Computed values

| Compound | Space group | Case | Method | Remark | Surface energy σ [J m-2] |
|---|---|---|---|---|---|
| Sr2Pd4As3 | I-4m2 | (100) surface, 6.4 Å film | r2SCAN+D3(BJ)-ATM | - | 1.26 |
| Ti5WCo4 | P4/mmm | (110) surface, 8.5 Å film | EAM (force field) | - | 1.75 |
| Mg4Rh5Zn(110) surface | No. 123 | 8.7 Å thick film | PET-OMAD-S (machine-learned potential) | - | 1.66 |
| Lu2Te3(11-20) surface | No. 148 | 11.0 Å thick film | PET-OMAD-S (machine-learned potential) | - | 0.46 |
| CaMg4La5(110) surface | No. 123 | 8.3 Å thick film | HSE06 | doubtful: it includes the strain energy of another functional's geometry | 0.77 |
| Co5BSi2(101) surface | No. 140 | 5.8 Å thick film | SevenNet-l3i5 (machine-learned potential) | - | 1.91 |
| Ru2IrSi3 | P4/mmm | (110) surface, 4.2 Å film | r2SCAN | - | 1.42 |
| NiCu2Sn4(001) surface | No. 12 | 15.4 Å thick film | PET-OMat-S (machine-learned potential) | - | 0.66 |